Simulation summary

LiBr(100)/Ba₃TiS₅(001) heterojunction / r²SCAN+rVV10 with HSE06 band edges / valence band offset ΔEv (positive if lower in Ba₃TiS₅) -3.05 eV / conduction band offset ΔEc (positive if lower in Ba₃TiS₅) 0.882 eV
AcBr₃(101̄0)/BaAl₂O₄(0001) heterojunction / r²SCAN+rVV10 with HSE06 band edges / valence band offset ΔEv (positive if lower in BaAl₂O₄) 0.754 eV / conduction band offset ΔEc (positive if lower in BaAl₂O₄) 0.0487 eV
ZrGeTe₄(010)/InSb(110) heterojunction / r²SCAN+rVV10 with HSE06 band edges / valence band offset ΔEv (positive if lower in InSb) 0.0945 eV / conduction band offset ΔEc (positive if lower in InSb) 0.644 eV
P63mc ZnO(10-10) on Pnma Mg2SiO4(101) / r²SCAN+rVV10 with HSE06 band edges / valence band offset ΔEv (positive if lower in Mg₂SiO₄) 0.602 eV / conduction band offset ΔEc (positive if lower in Mg₂SiO₄) -3.66 eV
MgI₂(011̄1)/Si(110) heterojunction, fit 2 / r²SCAN+rVV10 with HSE06 band edges / valence band offset ΔEv (positive if lower in Si) -1.26 eV / conduction band offset ΔEc (positive if lower in Si) 1.76 eV
monoclinic HfZrO₄(001) [ferroelectric hafnia (100)]/HfS₃(001) heterojunction / r²SCAN+rVV10 with HSE06 band edges / valence band offset ΔEv (positive if lower in HfS₃) -2.12 eV / conduction band offset ΔEc (positive if lower in HfS₃) 1.66 eV
cubic GaN(110)/cubic LaAlO₃(110) heterojunction / r²SCAN+rVV10 with HSE06 band edges / valence band offset ΔEv (positive if lower in LaAlO₃) 1.68 eV / conduction band offset ΔEc (positive if lower in LaAlO₃) -0.183 eV
CaO(100)/ScAlN₂(110) [wurtzite (10-10)] heterojunction, fit 2 / r²SCAN+rVV10 with HSE06 band edges / valence band offset ΔEv (positive if lower in ScAlN₂) -1.46 eV / conduction band offset ΔEc (positive if lower in ScAlN₂) -0.355 eV
CaMg₂As₂(0001)/CaCd₂As₂(0001) heterojunction, fit 2 / r²SCAN+rVV10 with HSE06 band edges / valence band offset ΔEv (positive if lower in CaCd₂As₂) -0.642 eV / conduction band offset ΔEc (positive if lower in CaCd₂As₂) 0.296 eV
AlO₂H(100)/Si(100) heterojunction / r²SCAN+rVV10 with HSE06 band edges / valence band offset ΔEv (positive if lower in Si) -4.02 eV / conduction band offset ΔEc (positive if lower in Si) 2.72 eV
YOF(0001)/SbI₃(0001) heterojunction / r²SCAN+rVV10 with HSE06 band edges / valence band offset ΔEv (positive if lower in SbI₃) -1.37 eV / conduction band offset ΔEc (positive if lower in SbI₃) 3.10 eV
HfSe₃(001)/cubic ZnS(110) heterojunction / r²SCAN+rVV10 with HSE06 band edges / valence band offset ΔEv (positive if lower in ZnS) 0.339 eV / conduction band offset ΔEc (positive if lower in ZnS) -2.24 eV
R3m MoS2(0001) on P63/mmc WSe2(0001) / r²SCAN+rVV10 with HSE06 band edges / valence band offset ΔEv (positive if lower in WSe₂) -0.532 eV / conduction band offset ΔEc (positive if lower in WSe₂) -0.537 eV [expt.: the interface of WSe2 with MoS2: valence band offset = 0.83 eV (WSe2's edge is the higher, monolayer heterobilayer with finite twist angle, at K, micro-XPS with STM/STS), conduction band offset = 0.76 eV (WSe2's edge is the higher, monolayer heterobilayer with finite twist angle, at K, micro-XPS with STM/STS)]
Pnnm InS(010) on I4/mmm Bi2O2Te(103), fit 2 / r²SCAN+rVV10 with HSE06 band edges / valence band offset ΔEv (positive if lower in Bi₂O₂Te) -0.448 eV / conduction band offset ΔEc (positive if lower in Bi₂O₂Te) 1.24 eV
SrBi₂Ta₂O₉(110)/VFeSb(110) heterojunction, fit 2 / r²SCAN+rVV10 with HSE06 band edges / valence band offset ΔEv (positive if lower in VFeSb) -2.93 eV / conduction band offset ΔEc (positive if lower in VFeSb) -0.642 eV
CaMg₂As₂(101̄1)/CaCd₂P₂(101̄1) heterojunction / r²SCAN+rVV10 with HSE06 band edges / valence band offset ΔEv (positive if lower in CaCd₂P₂) -0.0633 eV / conduction band offset ΔEc (positive if lower in CaCd₂P₂) 0.161 eV